With r²SCAN, we obtain for the manganese iron aluminum boride Mn5FeAl3B6 (Amm2) a K0 of 152 GPa.